First-principles data

Compound & Symmetry & System & Method & Result \\
\hline
zinc-blende BeS & F-43m & +1% biaxial strain in the (111) plane & MACE-MPA-0 (machine-learned potential) & volume 14.6 Å³ per atom \\
ZrInAl₂ & P4/mmm & - & HSE06 & bulk modulus 98 GPa \\